According to LAK on r2SCAN geometries, a Ga atom (neighbours O at 1.85, 1.88 and 1.89 Å; H at 1.56 Å; nearest metal Ga at 2.92 Å; 1.56 Å from the defect) at interstitial H (charge -1; as H on metal; nearest metals Ga at 1.6 Å, Ga at 2.6 Å, Ga at 2.7 Å, Ga at 2.8 Å and Zn at 2.9 Å) in a-Ga-Zn-O (cation ratio Ga:Zn = 5:1) (remark: such values missed their lab check; a learned potential made the glass; usually not the lowest form at this charge) has a ⁷¹Ga quadrupolar coupling constant C_Q of -27.1 MHz and an EFG tensor asymmetry of 0.61.

According to HSE06 on r2SCAN geometries, a Ga atom (bonded to 4 O at 1.84 to 1.87 Å) (the higher in coupling of 2 such) in a-Ga-Zn-O (cation ratio Ga:Zn = 1:1) (melt-quench model no. 7, without defects) (remark: such values missed their lab check; a learned potential made the glass) has a ⁷¹Ga quadrupolar coupling constant C_Q of 16.4 MHz.

At the LAK on r2SCAN geometries level, a Ga atom (bonded to 4 O and 1 H; to 4 O without the defect; 1.82 Å from the defect) at an O vacancy with two H 3.9 and 4.1 Å away (charge 0; as two H on metals; the missing O was bonded to 3 Ga; the metals nearest to the vacant site are Ga at 2.1 Å, Ga at 2.1 Å, Ga at 2.8 Å, Ga at 2.9 Å and Ga at 2.9 Å) in a-In-Ga-O (cation ratio In:Ga = 1:5) (remark: such values missed their lab check; a learned potential made the glass; includes a lasting rearrangement of the glass) shows a ⁷¹Ga quadrupolar coupling constant C_Q of -21.1 MHz.

According to HSE06 on r2SCAN geometries, a Ga atom (bonded to 5 O; 2.58 Å from the defect) at interstitial H (charge -1; as H on metal; nearest metals Ga at 1.5 Å, Ga at 2.6 Å, Ga at 2.6 Å, Ga at 2.7 Å and Ga at 3.4 Å) in amorphous Ga2O3 (remark: such values missed their lab check; a learned potential made the glass; usually not the lowest form at this charge) has a ⁷¹Ga quadrupolar coupling constant C_Q of 19.3 MHz.

At the HSE06 on r2SCAN geometries level, a Ga atom (bonded to 4 O at 1.83 to 1.87 Å) (the higher in coupling of 2 such) in amorphous Ga-Zn oxide (Ga:Zn = 2:1) (defect-free, quenched sample 5) (remark: such values missed their lab check; a learned potential made the glass) shows a ⁷¹Ga quadrupolar coupling constant C_Q of 14.6 MHz.

At the LAK on r2SCAN geometries level, a Ga atom (bonded to 5 O; 2.44 Å from the defect) at an O vacancy (charge +2; the missing O was bonded to 2 Ga and 2 Zn; nearest metals Ga at 1.9 Å, Zn at 2.4 Å, Ga at 2.4 Å, Zn at 2.5 Å and Zn at 3.6 Å) in amorphous In-Ga-Zn oxide (In:Ga:Zn = 2:1:3) (remark: such values missed their lab check; a learned potential made the glass; includes a lasting rearrangement of the glass) shows a ⁷¹Ga quadrupolar coupling constant C_Q of -20.0 MHz.

According to LAK on r2SCAN geometries, a Ga atom (bonded to 5 O; 3.22 Å from the defect) at interstitial H (charge -1; as H on metal; nearest metals Ga at 1.8 Å, In at 1.9 Å, Ga at 2.2 Å, Ga at 3.2 Å and Ga at 3.3 Å) in amorphous mixed oxide of indium, gallium and zinc in the atomic proportions 1:4:1 (remark: such values missed their lab check; a learned potential made the glass; usually not the lowest form at this charge; includes a lasting rearrangement of the glass) has a ⁷¹Ga quadrupolar coupling constant C_Q of -15.0 MHz.

According to LAK on r2SCAN geometries, a Ga atom (bonded to 5 O; 3.57 Å from the defect) at interstitial H (charge -1; as H on metal; nearest metals In at 1.8 Å, Ga at 2.3 Å, Ga at 2.5 Å, In at 3.0 Å and In at 3.1 Å) in a-In-Ga-O (cation ratio In:Ga = 1:2) (remark: such values missed their lab check; a learned potential made the glass; usually not the lowest form at this charge) has a ⁷¹Ga quadrupolar coupling constant C_Q of -14.2 MHz.

At the DFT (r2SCAN) level, a Ga atom (bonded to 4 O; 3.68 Å from the defect) at an O vacancy (charge +2; the missing O was bonded to 1 In, 1 Ga and 1 Zn; nearest metals In at 2.1 Å, Zn at 2.3 Å, Ga at 2.6 Å, Ga at 3.7 Å and Ga at 3.9 Å) in amorphous mixed oxide of indium, gallium and zinc in the atomic proportions 1:2:1 (remark: such values missed their lab check; a learned potential made the glass) shows a ⁷¹Ga quadrupolar coupling constant C_Q of 16.1 MHz and an EFG tensor asymmetry of 0.66.